Calculated properties

* triclinic DMACuCl3 [P-1]: r²SCAN+rVV10 shifted to the HSE06 gap refractive index extrapolated to infinite wavelength 1.72, optical dielectric constant 2.95, index of refraction at 589 nm 1.76, Δn(λ → ∞) 0.157, optical anisotropy Δn (589 nm) 0.201, Abbe number 18
* EuAl2Si2 [P-3m1]: r²SCAN ρ × λ (worst axis) 63.6 ×10⁻¹⁶ Ω m², spin polarisation of the current 38 %
* monoclinic C5H2Br2S3 [P21/c]: r²SCAN+rVV10 shifted to the HSE06 gap refractive index extrapolated to infinite wavelength 1.97, optical dielectric constant 3.87, index of refraction at 589 nm 2.03, Δn(λ → ∞) 0.240, optical anisotropy Δn (589 nm) 0.283, Abbe number 20
* orthorhombic La2(HPO3)3 [Pnma]: r²SCAN Vzz(La) 12.0 ×10²¹ V/m², EFG asymmetry parameter η at the La site 0.60, La quadrupolar coupling constant CQ (absolute value) 59.6 MHz, highest nuclear quadrupole resonance frequency of lanthanum 12.3 MHz